Simulation summary

With PBEsol on rescaled r²SCAN geometries, we obtain for brittle cleavage along a (0001) sheet of Fe solutes occupying Ru lattice sites in Ru (ruthenium) (No. 194) (3.95 Fe per nm² or 1 per 4 primitive cells of the plane, neutral cell, cut between atomic planes 2.13 Å apart) (remark: not checked against measurements; may be of another magnetic state) an ideal work of separation to form two relaxed surfaces of 6.00 J/m2.
Calculations on brittle cleavage along a (100) sheet of Zr solutes occupying Mo lattice sites in Mo (molybdenum) (No. 229) (2.52 Zr per nm² or 1 per 4 primitive cells of the plane, neutral cell, cut between atomic planes 1.58 Å apart) with RPBE on rescaled r²SCAN geometries (remark: not checked against measurements; may be of another magnetic state) yield an ideal work of separation to form two relaxed surfaces of 5.55 J/m2.
With r2SCAN, we obtain for brittle cleavage along a (100) sheet of Ru solutes occupying Cu lattice sites in Cu (copper) (No. 225) (3.92 Ru per nm² or 1 per 4 primitive cells of the plane, neutral cell, cut between atomic planes 1.79 Å apart) (remark: not checked against measurements) an ideal work of separation to form two relaxed surfaces of 3.79 J/m2.
With r²SCAN+rVV10 on r²SCAN geometries, we obtain for cleavage along the (100) plane of CaF2 (calcium fluoride) (No. 225) (fluorite-type structure, with a stepped cut in a cell of 3.84 × 7.69 Å) (remark: not checked against measurements; may depend on the slab's thickness) a work of cleavage into two relaxed surfaces with the energetically most favourable structure found at the r2SCAN level of 2.20 J/m2.
Calculations on cleavage along the (100) plane of Mo2C (dimolybdenum carbide) (No. 60) (ζ-Fe2N-type structure, axes a < c < b, a cut that shares one atomic plane's atoms between the two sides, with C outermost on both sides) with RPBE on rescaled r²SCAN geometries (remark: not checked against measurements) yield an ideal work of separation to form two surfaces relaxed with (1×1) periodicity of 5.53 J/m2.